First-principles data

compound	symmetry	functional	shear modulus [GPa]	elastic modulus (E) [GPa]
tetragonal sodium tetrafluoroaurate (NaAuF4)	I4/mcm	r2SCAN	20	52
NbVB4	Immm	r2SCAN	230	539
monoclinic BaCr2O3I	P2_1/m	r2SCAN+rVV10	31	75
Li2Cd2Se3	P42/nmc	r2SCAN	18	47